Relaxed structures from a DFT study of the ligand transfer F* + B(CH3)3 → CH3* + BF(CH3)2, which hands CH3 to a top Li atom (originally bonded to 5 F) on LiF(100)

They can include metastable forms and reference structures, such as a clean host or a free molecule. Learned potentials proposed many of the starting structures, and made any amorphous part.

A slab (BC3F75H9Li75), relaxed in r2SCAN+rVV10 with the first 60 atoms held:
163
Lattice="11.5842 0 0 -5.4514 10.2214 0 0 0 25" pbc="T T F"
F 0 0 6
F 2.726 0.682 6.001
F 5.452 1.363 6.001
F 8.177 2.044 6.001
F -0.681 2.726 6
F 2.045 3.407 6.001
F 4.77 4.088 6
F 7.496 4.77 6
F -1.363 5.451 6
F 1.363 6.133 6.001
F 4.089 6.814 6
F 6.814 7.496 6
F -2.044 8.177 6
F 0.682 8.859 6
F 3.407 9.54 6
Li 7.155 0.34 6.057
Li 9.881 1.022 6.057
Li 1.022 1.703 6.057
Li 3.748 2.385 6.057
Li 6.473 3.066 6.057
Li 9.199 3.748 6.058
Li 0.341 4.429 6.057
Li 3.066 5.111 6.057
Li 5.792 5.792 6.057
Li -3.066 6.473 6.057
Li -0.341 7.155 6.058
Li 2.385 7.836 6.057
Li 5.111 8.518 6.057
Li -3.748 9.199 6.057
Li -1.022 9.881 6.058
Li 0 0 7.998
F 7.155 0.341 8.009
Li 2.725 0.681 7.998
F 9.881 1.022 8.008
Li 5.451 1.363 7.999
F 1.023 1.704 8.008
Li 8.177 2.044 7.998
F 3.748 2.385 8.009
Li -0.682 2.725 7.998
F 6.474 3.067 8.008
Li 2.044 3.407 7.998
F 9.2 3.748 8.008
Li 4.77 4.088 7.998
F 0.341 4.429 8.008
Li 7.495 4.77 7.998
F 3.067 5.111 8.009
Li -1.363 5.451 7.998
F 5.793 5.792 8.008
Li 1.363 6.133 7.998
F -3.066 6.474 8.008
Li 4.088 6.814 7.998
F -0.34 7.155 8.008
Li 6.814 7.495 7.998
F 2.385 7.837 8.009
Li -2.045 8.177 7.998
F 5.111 8.518 8.008
Li 0.681 8.858 7.998
F -3.747 9.199 8.008
Li 3.407 9.54 7.998
F -1.022 9.881 8.008
Li 7.156 0.34 9.993
F 2.725 0.68 9.994
Li 9.881 1.022 9.993
F 5.451 1.364 9.992
Li 1.023 1.704 9.993
F 8.178 2.044 9.992
Li 3.748 2.386 9.994
F -0.68 2.726 9.992
Li 6.474 3.067 9.993
F 2.045 3.407 9.993
Li 9.199 3.748 9.993
F 4.771 4.09 9.995
Li 0.341 4.429 9.993
F 7.495 4.771 9.994
Li 3.067 5.111 9.994
F -1.364 5.452 9.993
Li 5.792 5.792 9.996
F 1.363 6.132 9.993
Li -3.067 6.474 9.994
F 4.09 6.814 9.995
Li -0.34 7.155 9.993
F 6.814 7.496 9.997
Li 2.386 7.836 9.994
F -2.046 8.177 9.994
Li 5.11 8.518 9.996
F 0.681 8.859 9.993
Li -3.748 9.199 9.994
F 3.409 9.539 9.994
Li -1.022 9.881 9.992
F -5.451 10.22 9.995
Li 0 -0.001 11.99
F 7.155 0.341 11.976
Li 2.726 0.68 11.989
F 9.881 1.023 11.976
Li 5.452 1.363 11.987
F 1.025 1.705 11.975
Li 8.177 2.044 11.986
F 3.747 2.384 11.978
Li -0.68 2.726 11.986
F 6.473 3.065 11.976
Li 2.045 3.407 11.988
F 9.202 3.748 11.974
Li 4.771 4.09 11.991
F 0.34 4.43 11.978
Li 7.495 4.771 11.99
F 3.066 5.11 11.977
Li -1.364 5.453 11.988
F 5.795 5.797 11.989
Li 1.363 6.132 11.987
F -3.072 6.477 11.984
Li 4.091 6.815 11.996
F -0.34 7.153 11.975
Li 6.809 7.495 11.989
F 2.385 7.836 11.976
Li -2.044 8.178 11.987
F 5.115 8.515 11.989
Li 0.682 8.859 11.986
F -3.751 9.194 11.984
Li 3.409 9.539 11.99
F -1.022 9.883 11.975
Li 7.156 0.341 13.931
Li 9.879 1.025 13.926
Li 1.023 1.708 13.925
Li 3.75 2.384 13.932
Li 6.474 3.062 13.927
Li 9.202 3.745 13.924
Li 0.34 4.431 13.931
Li 3.062 5.109 13.925
Li -3.057 6.472 13.936
Li -0.34 7.157 13.927
Li 2.38 7.836 13.924
Li -3.74 9.205 13.937
Li -1.018 9.88 13.927
F 0.007 0.012 13.971
F 2.728 0.681 13.995
F 5.453 1.361 13.987
F 8.178 2.044 13.988
F -0.682 2.728 13.988
F 2.044 3.407 13.989
F 4.768 4.082 13.985
F 7.507 4.763 13.97
F -1.363 5.454 13.995
Li 5.788 5.778 13.962
F 1.361 6.132 13.988
F 4.078 6.811 13.986
F -2.038 8.178 13.965
Li 5.101 8.528 13.962
F 0.683 8.858 13.987
F 3.403 9.544 13.984
F 6.808 7.495 14.056
H 6.87 5.228 16.309
H 5.151 5.713 16.27
H 4.488 8.266 16.261
H 5.752 9.528 16.305
H -2.793 7.107 16.485
H -3.242 8.827 16.485
B 6.559 7.442 16.629
C 6.132 5.931 16.702
C 5.449 8.554 16.697
C -3.52 7.836 16.854
H 6.034 5.696 17.772
H 5.245 8.711 17.766
H -3.372 7.875 17.943

A slab (CF74H3Li75), relaxed in r2SCAN+rVV10 with the first 60 atoms held:
153
Lattice="11.5842 0 0 -5.4514 10.2214 0 0 0 25" pbc="T T F"
F 0 0 6
F 2.726 0.682 6.001
F 5.452 1.363 6.001
F 8.177 2.044 6.001
F -0.681 2.726 6
F 2.045 3.407 6.001
F 4.77 4.088 6
F 7.496 4.77 6
F -1.363 5.451 6
F 1.363 6.133 6.001
F 4.089 6.814 6
F 6.814 7.496 6
F -2.044 8.177 6
F 0.682 8.859 6
F 3.407 9.54 6
Li 7.155 0.34 6.057
Li 9.881 1.022 6.057
Li 1.022 1.703 6.057
Li 3.748 2.385 6.057
Li 6.473 3.066 6.057
Li 9.199 3.748 6.058
Li 0.341 4.429 6.057
Li 3.066 5.111 6.057
Li 5.792 5.792 6.057
Li -3.066 6.473 6.057
Li -0.341 7.155 6.058
Li 2.385 7.836 6.057
Li 5.111 8.518 6.057
Li -3.748 9.199 6.057
Li -1.022 9.881 6.058
Li 0 0 7.998
F 7.155 0.341 8.009
Li 2.725 0.681 7.998
F 9.881 1.022 8.008
Li 5.451 1.363 7.999
F 1.023 1.704 8.008
Li 8.177 2.044 7.998
F 3.748 2.385 8.009
Li -0.682 2.725 7.998
F 6.474 3.067 8.008
Li 2.044 3.407 7.998
F 9.2 3.748 8.008
Li 4.77 4.088 7.998
F 0.341 4.429 8.008
Li 7.495 4.77 7.998
F 3.067 5.111 8.009
Li -1.363 5.451 7.998
F 5.793 5.792 8.008
Li 1.363 6.133 7.998
F -3.066 6.474 8.008
Li 4.088 6.814 7.998
F -0.34 7.155 8.008
Li 6.814 7.495 7.998
F 2.385 7.837 8.009
Li -2.045 8.177 7.998
F 5.111 8.518 8.008
Li 0.681 8.858 7.998
F -3.747 9.199 8.008
Li 3.407 9.54 7.998
F -1.022 9.881 8.008
F 11.578 -0.001 9.997
Li 7.15 0.344 9.993
F 2.725 0.682 9.99
Li 9.884 1.028 9.993
F 5.458 1.359 9.996
Li 1.023 1.704 9.995
F 8.179 2.038 9.999
Li 3.749 2.385 9.993
F -0.684 2.721 9.997
Li 6.474 3.067 9.995
F 2.043 3.408 9.991
Li 9.199 3.748 9.994
F 4.77 4.088 9.99
Li 0.342 4.431 9.991
F 7.497 4.77 9.99
Li 3.068 5.11 9.996
F -1.361 5.451 9.991
Li 5.792 5.791 9.995
F 1.366 6.137 9.997
Li -3.066 6.475 9.991
F 4.087 6.819 9.995
Li -0.341 7.155 9.995
F 6.809 7.499 9.994
Li 2.381 7.83 9.993
F -2.043 8.177 9.991
Li 5.116 8.514 9.992
F 0.688 8.86 9.998
Li -3.748 9.2 9.994
F 3.407 9.54 9.988
Li -1.022 9.879 9.994
Li 3.408 9.539 11.913
Li 0.003 0.002 12.003
F 7.18 0.325 12.012
Li 2.726 0.682 11.985
F 9.868 1 12.01
Li 5.454 1.361 11.996
F 1.022 1.708 11.972
Li 8.177 2.046 12.005
F 3.749 2.384 11.973
Li -0.681 2.726 11.997
F 6.471 3.065 11.969
Li 2.044 3.409 11.987
F 9.204 3.75 11.972
Li 4.77 4.086 11.986
F 0.341 4.429 11.98
Li 7.497 4.772 11.986
F 3.063 5.108 11.971
Li -1.363 5.453 11.987
F 5.794 5.793 11.969
Li 1.362 6.13 11.996
F -3.068 6.475 11.974
Li 4.089 6.809 12.002
F -0.341 7.151 11.973
Li 6.815 7.497 11.994
F 2.399 7.856 12.006
Li -2.046 8.178 11.985
F 5.088 8.531 12.004
Li 0.679 8.857 12.005
F -3.748 9.197 11.97
F -1.023 9.884 11.97
Li 1.037 1.706 13.929
Li 3.752 2.382 13.93
Li 6.474 3.076 13.926
Li 9.193 3.762 13.927
Li 0.34 4.43 13.935
Li 3.072 5.097 13.929
Li 5.79 5.783 13.928
Li -3.073 6.479 13.932
Li -0.353 7.155 13.929
Li -3.745 9.206 13.928
Li -1.032 9.875 13.926
F 0.034 0.016 13.963
Li 7.117 0.356 13.99
F 2.736 0.684 13.982
Li 9.915 1.057 13.983
F 5.45 1.364 13.991
F 8.167 2.086 13.96
F -0.677 2.734 13.993
F 2.048 3.405 13.985
F 4.773 4.078 13.98
F 7.491 4.782 13.98
F -1.367 5.455 13.986
F 1.358 6.125 13.99
F 4.094 6.775 13.963
F 6.815 7.495 13.986
Li 2.375 7.789 13.972
F -2.057 8.176 13.981
Li 5.141 8.49 13.969
F 0.643 8.852 13.962
C 3.42 9.516 15.113
H 8.723 0.295 15.563
H 2.62 8.952 15.625
H 4.31 9.173 15.669
